| formula | symmetry | functional | remark | magnetic moment per atom [μ_B/atom] |
|---|---|---|---|---|
| Zr3C2As2 | P-3m1 | DFT-r2SCAN | - | 0.00 |
| Zr4In2C3Bi2 | P-3m1 | r²SCAN+rVV10 | - | 0.00 |
| WTcCo2B2 | Pmc21 | DFT-r2SCAN | - | 0.00 |
| MoIr2 | Cmcm | DFT-r2SCAN | - | 0.00 |
| Lu2MgPd2 | P4/mbm | DFT-r2SCAN | - | 0.00 |
| AgRh2O4 | P2/m | DFT-r2SCAN | - | 0.00 |
| ullmannite-type PdSbS | - | DFT-r2SCAN | - | 0.00 |
| Ni12Au2HgSn5 | Fmm2 | r²SCAN+rVV10 | - | 0.00 |
| LiAgGeF6 | P-31c | DFT-HSE06 | - | 0.00 |
| Co2MnN3 | I-4m2 | DFT-r2SCAN | - | 0.00 |
| NH4Mo5S10·2NH3 | Pm | rev-vdW-DF2 | - | 0.00 |
| MnAuTe4 | P21/c | DFT-r2SCAN | - | 0.00 |
| Fe3Al2Si3 | P-1 | DFT-r2SCAN | - | 0.00 |
| K4NbAlAs4 | I222 | r²SCAN+rVV10 | - | 0.00 |
| Sr3As4Te3 | P2/c | r²SCAN+rVV10 | - | 0.00 |
| Tb3Ni4P4 | Immm | DFT-r2SCAN | 4f moments left out | 0.00 |
| CsAgHfTeSe2 | Cmcm | r²SCAN+rVV10 | - | 0.00 |
| Zr5Sn4N3 | P-3m1 | DFT-r2SCAN | - | 0.00 |
| Nb7Ru6B8 | Immm | DFT-r2SCAN | the magnetic order is undecided | 0.07 |
| Ta2VCo3 | P63/mmc | DFT-r2SCAN | the magnetic order is undecided | 0.21 |
| YCu2O4 | C2/c | r²SCAN+U+rVV10 | - | 0.00 |
| AgMg4GaS6 | P3 | DFT-r2SCAN | - | 0.00 |
| La2AlP3 | Pnma | DFT-r2SCAN | - | 0.00 |
| TlDy15O23(O2) | P1 | DFT-r2SCAN | 4f moments left out | 0.00 |
| KB4N4 | R-3m | r²SCAN+rVV10 | - | 0.00 |
| Fe2Pt7 | P-31m | DFT-r2SCAN | - | 1.02 |
| MoGa31Sn7Sb16Te8Se | Cm | r²SCAN+rVV10 | - | 0.00 |
| Tc6C2N | P-62m | DFT-r2SCAN | - | 0.00 |
| Y2HgMn4Te4O24 | P1 | r²SCAN+U | the magnetic order is undecided | 0.00 |
| Ni3GeSi5 | P-3m1 | DFT-r2SCAN | - | 0.00 |
| Zr12As13 | P-3m1 | DFT-r2SCAN | - | 0.00 |
| Mg16ReSb7N24 | Pm | r²SCANh | - | 0.00 |